Simulation summary

Task: estimate the ωB97M-V//ωB97X-D3(BJ) result for the gas-phase oxidative addition IrCp(CO) + NH3 → IrH(NH2)Cp(CO) (remark: this method missed its lab check on transition metals' reaction enthalpies; strong spin-orbit coupling is left out).
Answer: H(products) − H(reactants) at 298 K -130.8 kJ mol⁻¹, reaction Gibbs energy Δ$_{r}$G at 100 °C and 1 bar -70.0 kJ mol⁻¹, reaction Gibbs energy Δ$_{r}$G at 200 °C and 1 bar -53.7 kJ mol⁻¹, reaction Gibbs energy Δ$_{r}$G at 300 °C and 1 bar -37.6 kJ mol⁻¹ and reaction Gibbs energy Δ$_{r}$G at 400 °C and 1 bar -21.6 kJ mol⁻¹